First-principles data

[HSE06] Si vacancy near the 4H-SiC/nitrided SiO₂ interface, polar faces, 1.3 Å into the 4H-SiC from interface 2, the C face, (000-1), of 4H-SiC against nitrided SiO2, at a site bonded to 2 C + 2 N (remark: one site in one model): net spin moment (charge state -4) = 0.00 μB, shortest distance across the vacancy, N-C (charge state -4) = 3.42 Å
[HSE06] O_N close to the SiO₂–Si₃N₄ interface, at a depth of 0.4 Å in amorphous Si₃N₄ from interface 2, 3-fold coordinated by Si (remark: one site in one model): net spin moment (charge state +1) = 0.00 μB, length of the O atom's shortest bond, to Si (charge state +1) = 1.606 Å, intrinsic atomic orbital (IAO) charge of the O atom (charge state +1) = -0.89 e
[HSE06] regular Hf atom (as a self-trapping site) near the interface of HfO2/SiO2 on Si(110), within amorphous SiO₂, 0.5 Å from interface 3 (second SiO₂/HfO₂ boundary), 5 O neighbours at the site (remark: one site in one model): net spin moment (charge state 0) = 0.00 μB
[HSE06] As dangling bond (backed by one As, one Ga and one In) with added SH near the interface of Al₂O₃ on As-terminated In₀.₅Ga₀.₅As(001), interface 1 (Al₂O₃ on the upper As-terminated In₀.₅Ga₀.₅As(001) face), 0.9 Å into the In₀.₅Ga₀.₅As (remark: one site in one model; the passivant also bonds to other atoms): net spin moment (charge state 0) = 0.00 μB
[HSE06+D3(BJ)] an O vacancy with added 2 H near the interface of amorphous HfO2 on monolayer WS2, 1.1 Å into the amorphous HfO2 from interface 1 (remark: one site in one model): net spin moment (charge state +2) = 0.00 μB
[HSE06] Si vacancy near the interface in a ZrO₂/SiO₂/Si(001) stack, Si side of interface 1 (upper Si(001) face adjoining SiO₂), depth 7.2 Å, site with 4 Si neighbors (remark: one site in one model): net spin moment (charge state +1) = 1 μB, shortest distance across the vacancy, Si-Si (charge state +1) = 3.55 Å, largest Hirshfeld spin of one atom, on Si (charge state +1) = 0.47 μB
[HSE06] near-interface O vacancy complexed with 2 H atoms at HfO₂/Ge(001), a-HfO₂ region, 0.4 Å from interface 1 (top face of Ge(001) facing HfO₂) (remark: one site in one model; the passivant doesn't stay bonded at the defect): net spin moment (charge state +3) = 1 μB, largest Hirshfeld spin of one atom, on Ge (charge state +3) = 0.42 μB
[HSE06] In on Hf's site near the interface of amorphous HfO2 on amorphous InGa3Zn2O8, 5.7 Å into the amorphous HfO2 from interface 2, at a site bonded to 7 O (remark: one site in one model): net spin moment (charge state -1) = 0.00 μB, length of the In atom's shortest bond, to O (charge state -1) = 2.031 Å, intrinsic atomic orbital (IAO) charge of the In atom (charge state -1) = 1.18 e
[HSE06] F on N's site with added H near the interface of Si3N4 on the polar faces of GaN, 3.2 Å into the GaN from interface 1, the Ga face, (0001), of GaN against Si3N4 (remark: one site in one model; its depth differs with its charge): net spin moment (charge state +2) = 1 μB, largest Hirshfeld spin of one atom, on Ga (charge state +2) = 0.36 μB
[HSE06] O vacancy in the near-interface region of amorphous Al₂O₃ on (001)-oriented bixbyite In₂O₃, site 4.8 Å deep in the bixbyite In₂O₃ layer from interface 2, bound to 4 In atoms (remark: one site in one model): net spin moment (charge state +1) = 1 μB, shortest distance across the vacancy, In-In (charge state +1) = 3.53 Å, largest Hirshfeld spin of one atom, on In (charge state +1) = 0.25 μB
[HSE06] O vacancy close to the o-HfO₂(100)/a-SiO₂ heterointerface, 0.3 Å into orthorhombic HfO₂ from interface 2, site bonded to 2 Hf + 1 Si (remark: one site in one model; the defect moves or rebonds away from this site): net spin moment (charge state +2) = 0.00 μB, shortest distance across the vacancy, Si-Hf (charge state +2) = 2.98 Å
[HSE06] an O vacancy with added F near the interface of amorphous ZrO2 on amorphous Al2O3, 0.9 Å into the amorphous Al2O3 from interface 1 (remark: one site in one model): net spin moment (charge state 0) = 1 μB, length of the F atom's shortest bond, to Al (charge state 0) = 1.751 Å, intrinsic atomic orbital (IAO) charge of the F atom (charge state 0) = -0.53 e, largest Hirshfeld spin of one atom, on Zr (charge state 0) = 0.33 μB
[HSE06+D3(BJ)] S vacancy near the interface of an amorphous HfO₂ layer on a MoS₂ monolayer, 1.5 Å deep in single-layer MoS₂ (interface 1), Mo-coordinated site, CN = 3 (remark: one site in one model): net spin moment (charge state +1) = 1 μB, shortest distance across the vacancy, Mo-Mo (charge state +1) = 3.19 Å, largest Hirshfeld spin of one atom, on Mo (charge state +1) = 0.27 μB
[HSE06] Al_Ga point defect close to the interface of amorphous Al₂O₃ on amorphous InGaZnO₄, at a depth of 1.1 Å in amorphous InGaZnO₄ from interface 1, 4-fold coordinated by O (remark: one site in one model): net spin moment (charge state 0) = 0.00 μB, length of the Al atom's shortest bond, to O (charge state 0) = 1.771 Å, intrinsic atomic orbital (IAO) charge of the Al atom (charge state 0) = 1.30 e
[HSE06-D3(BJ) on r²SCAN+rVV10 geometries] isolated O₂ molecule on unsupported graphene perforated by a one-ring, six-atom pore, physisorbed (remark: the molecule can also react with the sheet): net spin moment = 2 μB, size of the largest atomic moment that opposes the main one (in its PAW sphere) = 0.58 μB, size of the largest atomic moment (in its PAW sphere) = 0.86 μB
[r2SCAN] an extra Rh atom in silicon-rich hydrogenated amorphous silicon nitride (SiN:H) with 13% H, charge 0, mean over cells (remark: the glass is a bond-switching model): net spin moment (at the start of migration) = 1 μB, distance from Rh to its nearest atom (at the start of migration) = 2.17 Å, strain energy of the glass (at the start of migration) = 2.92 eV
[HSE06] O vacancy with added N near the interface of HfO2/SiO2 on Si0.75Ge0.25(001) strained to Si, distance to interface 1: 0.1 Å, in the a-SiO₂ that adjoins the (001)-oriented top surface of Si₀.₇₅Ge₀.₂₅ there (remark: one site in one model): net spin moment (charge state 0) = 1 μB, length of the N atom's shortest bond, to Si (charge state 0) = 1.619 Å, intrinsic atomic orbital (IAO) charge of the N atom (charge state 0) = -1.09 e, largest Hirshfeld spin of one atom, on N (charge state 0) = 0.15 μB
[HSE06] interfacial N dangling bond backed by three Ga, with H added, in HfO₂/GaN(0001), 1.3 Å inside GaN from interface 2, HfO₂/GaN on the (0001̄) N face (remark: one site in one model): net spin moment (charge state 0) = 0.00 μB
[HSE06] an O vacancy with added N near the interface of orthorhombic Hf0.5Zr0.5O2(100) on amorphous Al2O3, 0.0 Å into the amorphous Al2O3 from interface 1 (remark: one site in one model): net spin moment (charge state +2) = 1 μB, length of the N atom's shortest bond, to O (charge state +2) = 1.344 Å, intrinsic atomic orbital (IAO) charge of the N atom (charge state +2) = -0.36 e, largest Hirshfeld spin of one atom, on N (charge state +2) = 0.53 μB
[HSE06] a Ge dangling bond (backed by three O) with As in place of the Ge near the interface of GeO2 on Ge(001), 3.6 Å into the amorphous GeO2 from interface 2 (remark: one site in one model): net spin moment (charge state 0) = 0.00 μB, length of the As atom's shortest bond, to O (charge state 0) = 1.758 Å, intrinsic atomic orbital (IAO) charge of the As atom (charge state 0) = 1.30 e
[HSE06] single Mg atom adsorbed on a suspended 2H-MoTe₂ monolayer (remark: such sites, shapes and spins missed their lab check): net spin moment (charge +1) = 1 μB, distance from the Mg atom to its nearest neighbour, Te (charge +1) = 2.96 Å, height of the Mg atom above the sheet's outer atomic plane (charge +1) = 2.10 Å, Bader charge of the Mg atom (charge +1) = 0.99 e, net spin moment (charge 0) = 0.0 μB, distance from the Mg atom to its nearest neighbour, Te (charge 0) = 3.46 Å
[HSE06] Al on Ga's site with added F near the interface of amorphous HfO2 on amorphous InGaZnO4, 6.4 Å into the amorphous InGaZnO4 from interface 1 (remark: one site in one model): net spin moment (charge state -1) = 0.00 μB
[HSE06] interstitial O near the SiO₂/Si₀.₇₅Ge₀.₂₅(001) interface, with Si₀.₇₅Ge₀.₂₅ strained to match Si, 0.1 Å from interface 1 inside Si₀.₇₅Ge₀.₂₅, charge-dependent bonding: 2 Si at 0, 2 Si at -2 (remark: one site in one model; its rebonding leaves an atom further out short of a bond): net spin moment (charge state -1) = 1 μB, length of the O atom's shortest bond, to Si (charge state -1) = 1.606 Å, intrinsic atomic orbital (IAO) charge of the O atom (charge state -1) = -0.92 e, largest Hirshfeld spin of one atom, on Si (charge state -1) = 0.50 μB
[HSE06] a Si dangling bond (backed by three Si) with added Br near the interface of HfO2 on Si(001), 0.6 Å into the Si from interface 1, the upper (001) face of Si against HfO2 (remark: one site in one model): net spin moment (charge state 0) = 0.00 μB, length of the Br atom's shortest bond, to Si (charge state 0) = 2.249 Å, intrinsic atomic orbital (IAO) charge of the Br atom (charge state 0) = -0.14 e